LAK ΔSCF on r2SCAN geometries predicts that the mean line of the regular O atoms 3 to 5.5 Å from the metal in the monoclinic HfO2(010) in a stack of monoclinic HfO2(010) between W(110) electrodes (remark: one small model of the interface; the oxide's binding energies are probably too high) has a core-level O 1s binding energy (from the Fermi level, calibrated to one measured line) of 530.86 eV.
r2SCAN ΔSCF on r2SCAN+rVV10 geometries gives a surface O atom (bonded to H, O and Hf; donating an H bond to F; 0.1 Å below the adsorbate-free surface's top heavy atom) beside reacted F2 (split into 2 × F (on Hf)) on hydroxylated monoclinic HfO2(-111), with 2.3 terminal OH and 2.3 bridging OH per nm² (coverage 0.76 per nm²) (remark: its lab check passed, but had no case like this; other products may be lower; less sure, as electrons probably drifted into a level that the hole pulls down) a core-level O 1s binding energy (from the vacuum level of the adsorbate-free surface, calibrated to one measured line) of 538.92 eV, a core-level O 1s binding-energy shift (relative to the substrate's own line) of 3.72 eV and a final-state (screening) part of the O 1s shift (relative to the substrate's own line) of 0.86 eV.
r2SCAN ΔSCF on r2SCAN+rVV10 geometries gives an O atom (bonded to H and C, and to Si of the surface) of intact adsorbed MeOH on bare Si(100), with buckled dimers (p(2×2)) (coverage 0.85 per nm²) a core-level O 1s binding energy (from the vacuum level of the adsorbate-free surface, calibrated to one measured line) of 540.05 eV.
HSE06 ΔSCF on r2SCAN+rVV10 geometries gives a surface O atom (bonded to Si, and to Hf of the adsorbate; level with the adsorbate-free surface's top heavy atom) beside the adsorbed product of the step O-Hf(MeCp)2(OMe)* + O3 → O-Hf(MeCp)(OMe)(MeCpO3)* (earlier: Hf(MeCp)2Me(OMe) binds at O-H and loses Me as CH4) on α-cristobalite SiO₂(101) with 4.9 Q³ silanols/nm² (coverage 0.61 per nm²) (remark: its lab check passed, but had no case like this; the product may have lower forms) a core-level O 1s binding energy (from the vacuum level of the adsorbate-free surface, calibrated to one measured line) of 536.63 eV and a core-level O 1s binding-energy shift (relative to the substrate's own line) of -1.32 eV.